DFT results

Cs2AuF in R-3m, rhombohedral
functional: DFT (r2SCAN)
formation energy per atom: -1.5 eV/atom

Na3BiSe4 in I-42m, tetragonal
functional: DFT (r2SCAN)
remark: doubtful
mean electronic dielectric constant ε_∞: 4.700
static refractive index n(0) averaged over directions: 2.168

ZrNb2Pd3Zn6 in Imm2, orthorhombic
functional: hybrid DFT (HSE06)
average DOS within approximately ±0.4 eV of the Fermi level: 0.287 states/eV per atom

SrAg4Sb2 in R-3m, rhombohedral
functional: MACE-MPA-0 (machine-learned potential)
remark: without LO-TO splitting
top zone-centre optical mode: 125 cm-1